Calculated properties

Crystal, Symmetry, Case, Functional, Remark, Result
Ag2 I2 Mg1 Se1, No. 36, -, r2SCAN, -, energy of formation -0.7 eV per atom
lithium nickel vanadium oxide LiNiVO₄, No. 74, -, "r2SCAN, with faces that a learned potential relaxed and DFT didn't", -, "formation energy of a 5 nm particle, from slabs that a learned potential relaxed and DFT didn't -2.112 eV per atom"
zirconium platinum carbide Zr₄Pt₂C₃, No. 164, -, r2SCAN, -, calculated band gap 0.0 eV
Al4 As11 In8 Sb1, No. 1, -, r2SCAN+rVV10, -, volume 27 Å³ per atom
lead manganese oxide PbMnO₃, No. 186, -, r2SCAN+U, -, energy of formation -1.6 eV per atom
lithium magnesium tungsten nitride Li₂Mg₃W₅N₁₀, No. 160, (0001)-oriented surface, the study of adsorption in HSE06 (starting from r2SCAN's structures), on one of two sides that nearly tie, adsorption energy of H by HSE06 -1.57 eV; adsorption energy of Cl by HSE06 -0.04 eV; adsorption energy of H less that of Cl by HSE06 -1.54 eV
B3 Co2 Ni1 Ta1 W2, No. 62, "(101)-oriented surface, no spin", r2SCAN, -, surface energy 3.8 J/m²
Hg3As4O12I2, P-1, (001) surface, r2SCAN+rVV10, -, ionization potential 6.8 eV
Li2Mg2Hg3Al2S9, Cm, P on S's site, "the study of a defect (r2SCAN+rVV10, along one configuration coordinate)", -, room-temperature width of the acceptor's emission band 0.44 eV; defect's Huang-Rhys factor 16.9
gallium aluminum antimonide GaAl₅Sb₆, No. 157, -, r2SCAN, -, net moment 0.0 μB per atom
manganese gold selenide MnAuSe₂, No. 194, (21-30)-oriented surface, r2SCAN, -, surface energy 0.4 J/m²
La1 O3 Si1, No. 14, (100)-oriented surface, r2SCAN, -, surface energy 0.9 J/m²
yttrium gallium silicide Y₂GaSi, No. 11, -, r2SCAN, -, volume 23 Å³ per atom
strontium zinc nickel oxide Sr₂ZnNiO₅, No. 189, -, r2SCAN+U, -, energy of formation -2.0 eV per atom
As1 Cd7 Gd1 Se8 Te7 Zn8, No. 8, -, r2SCAN+rVV10, -, volume 28 Å³ per atom
F8 Ge3, No. 14, -, HSE06, -, calculated least direct gap 5.88 eV; calculated band gap with spin-orbit coupling 5.87 eV
Hf-Bi compound HfBi₂, No. 58, (100)-oriented surface, r2SCAN+rVV10, -, work function 4.3 eV
Ag2 Cd1 Ge1 S3 Se1, No. 7, -, r2SCAN, -, energy of formation -0.4 eV per atom
C8 Hf6 In5 O4 Sc13 Sr4, No. 139, -, r2SCAN, -, volume 19 Å³ per atom
ZnBeSe2, I-42d, -, "r2SCAN+U, scaled to measurement", -, energy of Mn²⁺'s emission from r2SCAN+U 2.11 eV
O2 S1 Th2, No. 164, (10-12)-oriented surface, r2SCAN, -, surface energy 1.2 J/m²
TiW2B4, Immm, "face: (0 1 1), rich: B", r2SCAN, -, surface energy of the lowest termination of (011) at the B-rich limit 3.10 J/m²; work function of the lowest termination of (011) at the B-rich limit 5.59 eV
barium cadmium beryllium oxide BaCd₂BeO₄, No. 121, -, HSE06, -, calculated least direct gap 2.60 eV; calculated band gap with spin-orbit coupling 2.52 eV; density 6.58 g/cm³; energy above competing phases 117 meV/atom
Ge1 Mo1 O6 Ta1, No. 102, -, r2SCAN+U+rVV10, -, density 7.49 g/cm³; energy above competing phases 23 meV/atom